Simulation summary

Fm3̄m aluminum(111) grown on Fm3̄m copper(110), fit 4
functional: r2SCAN+rVV10
work of separation: 3.23 J m⁻²
shortest interatomic distance across the interface: 2.40 Å
contact potential difference Φ(Al) − Φ(Cu): -0.350 eV

I4̄2d copper indium diselenide (101) grown on P6₃/mmc Al₅C₃N(0001)
functional: r2SCAN+rVV10
work of separation: 0.605 J m⁻²
shortest interatomic distance across the interface: 1.99 Å
interface dipole Δ: 0.791 eV

Fm3̄m dirhodium phosphide (111) grown on Pnma palladium monosilicide (111)
functional: r2SCAN+rVV10
work of separation: 2.92 J m⁻²
shortest interatomic distance across the interface: 2.24 Å
contact potential difference Φ(Rh₂P) − Φ(PdSi): -0.179 eV

Fm3̄m niobium nitride (100) grown on F4̄3m NbRuSb(100)
functional: r2SCAN+rVV10
remark: this method failed a lab check: work of separation
work of separation: 2.30 J m⁻²

Fm3̄m silver(100) grown on I4/mmm OsAl₂(001)
functional: r2SCAN+rVV10
remark: this method failed a lab check: work of separation
work of separation: 2.29 J m⁻²

P6₃/mmc boron nitride (0001) grown on F4̄3m indium phosphide (111)A, fit 3
functional: r2SCAN+rVV10
work of separation: 0.404 J m⁻²
shortest interatomic distance across the interface: 2.85 Å
interface dipole Δ: -0.776 eV

P4̄2m AgIn₅Se₈(001) grown on Pca2₁ PtGeSe(010)
functional: r2SCAN+rVV10
work of separation: 0.607 J m⁻²
shortest interatomic distance across the interface: 2.75 Å
interface dipole Δ: -0.425 eV

Fm3̄m potassium fluoride (100) grown on R3̄m cadmium cyanamide (011̄2)
functional: r2SCAN+rVV10
work of separation: 0.363 J m⁻²
shortest interatomic distance across the interface: 2.32 Å
interface dipole Δ: -0.954 eV